We ran rev-vdW-DF2 on half-Heusler LiZnAs(110) (12.5 Å thick layer) and found that its ionization energy is 4.2 eV.
When neutral V_Ti in titanium tin sulfide (TiSnS4) [P2221, #17] (24 atoms per supercell) is calculated with HSE06 hybrid DFT, the theoretical widest gap near the Fermi level is 1.210 eV and the theoretical gap between filled and empty levels is 1.210 eV.
When neutral V_Se (site 2 of 4) in Cd2ZnSSe2 [P3m1, #156] (36 atoms per supercell) is calculated with DD-r2SCANH, the theoretical widest gap near the Fermi level is 2.149 eV and the theoretical gap between filled and empty levels is 2.149 eV.
We ran optB88-vdW on hafnium niobium titanium carbide (Hf2Nb2TiC5) [R3m, #160] and found that its density of states within about 0.4 eV of the Fermi level is 0.290 states/eV per atom.
We ran rVV10 on calcium manganese chloride (CaMnCl6) [C2, #5] and found that its theoretical band gap is 1.2 eV.
When the (010) face of Nb-W compound Nb4W3 [Cm, #8] (6.4 Å thick layer) is calculated with HSE06 hybrid DFT, the work function is 3.9 eV.
We ran PET-OMat-S (machine-learned potential) on a neutral B interstitial in Y5Pd4Ga [P4/mmm] (40-atom cell, from the pure elements) and found that its formation energy is 1.0 eV.
We ran DFT (PBEsol) on Ta2Nb2Se3S3 [Pm] and found that its density of states within about 0.4 eV of the Fermi level is 0.424 states/eV per atom, its shear modulus (Hill average) is 53.39 GPa, its Young's modulus (Hill average) is 134.7 GPa, its highest zone-centre vibration of the computed cell is 401.4 cm⁻¹, its energy of mixing from Nb4Se3S3 and Ta4Se3S3 in the Pm structure is -3.578 meV/atom and its Poisson's ratio (Hill average) is 0.262.
We ran DFT-LDA on a 2D sheet of InSiTe3 [P-31m, #162] (2-layer stack) and found that its ionization energy is 5.4 eV.
We ran DFT (PBEsol) on the Cr-Rh-Pt compound CrRhPt14 [P4/mmm, #123] and found that its density of states within about 0.4 eV of the Fermi level is 1.365 states/eV per atom, its spin polarisation near the Fermi level is 14.35 % and its largest spin moment on one atom is 2.427 μB.
We ran r2SCAN meta-GGA on neutral Zn_Co in Zr-Co-Zn compound ZrCoZn4 [Pmma, #51] (24 atoms per supercell) and found that its mean outward shift of the defect site's first shell of neighbours is 0.073 Å and its largest shift of a host atom is 0.200 Å.
When W_Ti in Zr-Ti compound ZrTi4 [C2/m, #12] (site fraction 1/24) is calculated with TM, the density of states within about 0.4 eV of the Fermi level is 1.537 states/eV per atom.
We ran r2SCAN+rVV10 on HfZrTiTe6 [Cm] and found that its density of states within about 0.4 eV of the Fermi level is 0.344 states/eV per atom.
We ran HSE06 hybrid DFT on BaCa4Te2Se3 [Cm, #8] and found that its formation energy is -2.0 eV per atom.
When As_Sn in antiperovskite Ca3SnO [Pm-3m, #221] (site fraction 1/8) is calculated with MACE-MPA-0+D3(BJ) (machine-learned potential), the substitution energy is -0.3 eV.
When the Zr-V-Fe compound Zr2VFe3 [P63/mmc, #194] is calculated with DFT (PBEsol), the bulk modulus is 167 GPa.